At the optB86b-vdW level, intermetallic Rh₂Pt(0001) [P-3m1] (13.2 Å film) shows a calculated band gap Eg of 0.00 eV. According to HSE, substitutional Au on the Cd site (site 3 of 5) in Cd₅MgS₄Te₂ [Cm] (1 in 15) (remark: doubtful) has a substitution energy E_sub of 2.14 eV. According to r²SCAN, substitutional Ta on the Sc site in intermetallic ScNiZn₄ [Pmma] (1 in 4) has a substitution energy E_sub of 1.69 eV. According to TPSS, neutral Xe in an interstitial position in titanium tantalum carbide Ti₃TaC₂ [R-3m] (24-atom cell) has a density of electronic states g(E) within roughly 0.4 eV on either side of the Fermi level of 0.597 states/eV per atom.